crystal & symmetry & functional & Pb4SnSe3Te2–Pb4SnSe3S2 mixing energy (R3m endmembers as reference) [meV atom⁻¹] \\
\hline
Pb4SnSe3TeS & No. 6 & GGA-PBEsol & 19.52 \\